Simulation summary

formula; system; functional; remark; result
dissociation of adsorbed N₂H₄ into 2 adsorbed NH₂ on Mo(110) at a F precoverage of 7.1 nm⁻²; in-plane cell area 1.12 nm²; rev-vdW-DF2; the layer rearranges into a higher form than its reference, and a lower one may exist; "r‡(N–N), breaking bond 1.83 Å; absolute value of the transition-state imaginary frequency, frozen slab 509 1/cm; Bader charge on the adsorbate in the transition state (net) -0.13 e; ZPE(TS) − ZPE(reactant state) -0.13 eV"
In in place of one W atom in the top plane of the W(110) surface; -; rev-vdW-DF2; this method missed its lab check on pure metals; "energy change on replacing one tungsten atom with indium drawn from gaseous InH₃ less 3/2 H₂, the removed atom going to solid tungsten -2.98 eV; energy change on moving the impurity to this site from an equivalent site 4.4 Å below the surface -2.81 eV"
pristine cobalt (0001) substrate; "C atom (in C6H15NSi; bonded to H, N and 2 C; one of 2 alike) of reacted SiH3(NiPr2) (split into C6H15NSi (on Co) and 2 × H (on Co)), coverage 1.19 × 10¹⁴ cm⁻²"; r2SCAN ΔSCF on r2SCAN+rVV10 geometries; "not checked against measurements; other products may be lower; the hole is probably overscreened in this small cell"; "core-level C 1s binding-energy shift (relative to C bonded to H, N and 2 C in gaseous SiH3(NiPr2), after adding the adsorbate-free surface's work function) -0.40 eV; final-state (screening) part of the C 1s shift (relative to C bonded to H, N and 2 C in gaseous SiH3(NiPr2), after adding the adsorbate-free surface's work function) -1.63 eV"
diamond cubic silicon; B_Si–Cᵢ complex, charge +1, C3v symmetry, local vibrational mode: the 2nd highest of 2; RPBE at r2SCAN's lattice; the structure may be metastable in r2SCAN; harmonic vibrational frequency (64-site supercell, single k-point) 607 1/cm